First-principles data

[r²SCAN] Ru (ruthenium) (Fm3̄m, No. 225), in tension along [210], other stresses relaxed: tensile Cauchy stress σ at a strain of 1% = 4.19 GPa, tensile Cauchy stress σ at a strain of 2.5% = 9.99 GPa, tensile Cauchy stress σ at a strain of 5% = 19.1 GPa
[RPBE] InP (P63mc), wurtzite structure, in tension along [0001], other stresses relaxed: tensile Cauchy stress σ at a strain of 1% = 1.00 GPa, tensile Cauchy stress σ at a strain of 2.5% = 2.45 GPa, tensile Cauchy stress σ at a strain of 5% = 4.67 GPa, tensile Cauchy stress σ at a strain of 7.5% = 6.58 GPa, tensile Cauchy stress σ at a strain of 10% = 8.09 GPa, tensile Cauchy stress σ at a strain of 12.5% = 9.05 GPa